formula & space group & functional & incompressibility [GPa] \\
\hline
DyOsB$_2$ & Pnma, no. 62 & r2SCAN & 219 \\
Cs$_2$MgSnTe$_4$ & I-42m, no. 121 & r2SCAN+rVV10 & 19 \\
PrPtBi & F-43m, no. 216 & r2SCAN+rVV10 & 93 \\
PrTaO$_4$ & I4$_1$/amd, no. 141 & r2SCAN & 124 \\
Li$_4$Cr$_2$Ti$_3$V$_3$O$_{16}$ & P1, no. 1 & r2SCAN+U & 132 \\
Ni$_{12}$CuGe$_3$ & P4/mmm, no. 123 & r2SCAN & 211 \\
K$_2$SnTe$_5$ & I4/mcm, no. 140 & r2SCAN+rVV10 & 21 \\
Ba$_2$AlGe$_2$ & C2/m, no. 12 & r2SCAN & 32 \\
LiNbO3-type LiUO$_3$ & - & r2SCAN+U & 92 \\
BaPtSn & Pnma & r2SCAN & 65 \\
Ag$_2$S & P2$_1$2$_1$2$_1$, no. 19 & r2SCAN+rVV10 & 87 \\
CaAgAsO$_4$ & Pnma, no. 62 & r2SCAN & 82 \\
LaScSi & I4/mmm, no. 139 & PBEsol & 64 \\
Ba3TlN & C2/m, #12 & r2SCAN & 19 \\
VMnFe$_4$Si$_2$ & R-3m, no. 166 & r2SCAN & 243 \\
Ta$_2$CrRe & Fm-3m, no. 225 & r2SCAN & 245 \\
Cu2GeSeS2 & Imm2 & r2SCAN+rVV10 & 80 \\
CdSb2O6 & P-31m & r2SCAN+rVV10 & 135 \\
ScZrNi$_2$Sn$_2$ & R3m, no. 160 & r2SCAN+rVV10 & 120 \\
Ca2Ir2Zn & Immm & r2SCAN & 96 \\
Cu$_2$MgSiSeS$_3$ & Pmn2$_1$, no. 31 & r2SCAN & 76 \\
Ba5V5O14 & P-3m1 & r2SCAN & 102 \\
Mg$_2$HfSn(SO$_4$)$_6$ & R3, no. 146 & r2SCAN & 40 \\
Ba$_6$Nb$_5$S$_{17}$ & P1, no. 1 & r2SCAN & 36 \\
Cu$_7$Au & Fm-3m, no. 225 & r2SCAN & 161 \\
YPd3Zn2 & P63/mmc & r2SCAN & 121 \\
CaTi$_2$Rh$_3$ & P4/mmm, no. 123 & r2SCAN & 131 \\
Er$_3$HfN$_4$ & Cmmm, no. 65 & r2SCAN & 210 \\
Nb$_3$AlN & Cmcm, no. 63 & r2SCAN & 208 \\
Ti$_3$Ni$_4$ & R-3, no. 148 & r2SCAN & 181 \\
Ba$_3$PdBi$_2$ & Pnma, no. 62 & r2SCAN+rVV10 & 31 \\
Al$_2$Te$_3$ & Cc, no. 9 & r2SCAN+rVV10 & 30 \\